## W<sub>3</sub>GeO<sub>8</sub> [No. 47]
PET-MAD-S 1.6 (machine-learned potential) results
K<sub>0</sub>: 267 GPa

## ZrNbO<sub>4</sub> [No. 115]
SevenNet-0 (machine-learned potential) results
K<sub>0</sub>: 138 GPa

## diamond-cubic Si [Fd-3m], at 8 GPa
GFN1-xTB (tight binding) results
K<sub>0</sub>: 129 GPa
measured: Si (Fd-3m) at ambient pressure: bulk modulus = 99.2 GPa

## GeSc<sub>2</sub>Se<sub>2</sub>Te<sub>2</sub> [No. 160]
PET-MAD-S 1.6 (machine-learned potential) results
K<sub>0</sub>: 21 GPa

## InGaAlAs<sub>3</sub> [No. 156]
GFN1-xTB (tight binding) results
K<sub>0</sub>: 60 GPa

## Ta3Mo4 [C2/m]
PET-OMAD-S (machine-learned potential) results
K<sub>0</sub>: 227 GPa

## BiSbSe<sub>3</sub> [No. 160]
PET-OMat-S+D3(BJ) (machine-learned potential) results
K<sub>0</sub>: 39 GPa

## Mg<sub>3</sub>ZnO<sub>4</sub> [No. 166]
PET-OMat-S+D3(BJ) (machine-learned potential) results
K<sub>0</sub>: 167 GPa

## CoCuIn<sub>3</sub> [No. 156]
PBE results
K<sub>0</sub>: 86 GPa

## InGaP<sub>2</sub> [No. 156]
GFN1-xTB (tight binding) results
K<sub>0</sub>: 71 GPa

## TlGaSSe [P-6m2]
rVV10 results
K<sub>0</sub>: 30 GPa

## Al<sub>2</sub>B<sub>3</sub>N<sub>2</sub>P<sub>3</sub> [No. 8]
MACE-MPA-0 (machine-learned potential) results
K<sub>0</sub>: 87 GPa

## LiAlPtSn [No. 216]
MACE-MPA-0 (machine-learned potential) results
K<sub>0</sub>: 87 GPa

## SnSi<sub>4</sub>C<sub>5</sub> [No. 156]
PBE results
K<sub>0</sub>: 188 GPa

## Pb<sub>3</sub>CGe<sub>2</sub> [No. 119]
LDA results
K<sub>0</sub>: 55 GPa

## TiO2 [Fd-3m]
SevenNet-l3i5 (machine-learned potential) results
K<sub>0</sub>: 88 GPa
measured: TiO2 (phase not stated): bulk modulus = 214 GPa (adiabatic)

## Se (selenium) [No. 152]
PBE+D3(BJ) results
K<sub>0</sub>: 28 GPa
measured: bulk modulus = 9.1 GPa (hexagonal, 298 K)

## CsGeClI<sub>2</sub> [No. 123]
rev-vdW-DF2 results
K<sub>0</sub>: 23 GPa

## Al<sub>3</sub>PAsSb [No. 156]
PET-MAD-S 1.6 (machine-learned potential) results
K<sub>0</sub>: 64 GPa

## ScAlO3 [R32], R3 order with 29% unlike pairs
rigid-ion Morse (force field) results
K<sub>0</sub>: 239 GPa
measured: ScAlO3 (orthorhombic perovskite, Pnma): bulk modulus = 218 GPa (298 K)

## CaZn<sub>3</sub>O<sub>4</sub> [No. 6]
PBE results
K<sub>0</sub>: 108 GPa

## ZnSnO<sub>3</sub> (zinc metastannate) [No. 155]
MACE-MPA-0 (machine-learned potential) results
K<sub>0</sub>: 157 GPa

## InAu<sub>2</sub>N [No. 123]
RPBE results
K<sub>0</sub>: 47 GPa

## wurtzite ZnTe [P63mc]
PBEsol results
K<sub>0</sub>: 50 GPa
measured: ZnTe (cubic ZnS type, F-43m): bulk modulus = 51 GPa (mean cation polyhedral modulus, equals crystal's by symmetry)

## YLuO3 [R32]
PBEsol results
K<sub>0</sub>: 154 GPa

## GaScAl2O6 [Imm2]
SevenNet-l3i5 (machine-learned potential) results
remark: doubtful: the cell is unstable against strain in DFT
K<sub>0</sub>: 192 GPa

## fcc platinum
optB86b-vdW results
K<sub>0</sub>: 268 GPa
measured: bulk modulus = 277 GPa (isothermal)

## CsMgCl<sub>3</sub> (cesium magnesium chloride) [No. 166]
SevenNet-0 (machine-learned potential) results
K<sub>0</sub>: 20 GPa

## Al<sub>4</sub>As<sub>3</sub>Sb [No. 25]
r²SCAN results
K<sub>0</sub>: 70 GPa

## BaAl2RuO6 [P21/m]
MACE-MPA-0 (machine-learned potential) results
K<sub>0</sub>: 49 GPa

## WNbCN [No. 123], using the TiNbCN cell parameters
PBEsol results
K<sub>0</sub>: 389 GPa

## simple cubic Ge [Pm-3m]
optB88-vdW results
remark: doubtful: the k-mesh, or the interpolation on it, may be too coarse
K<sub>0</sub>: 59 GPa
measured: Ge (diamond, Fd-3m): bulk modulus = 75 GPa (300 K)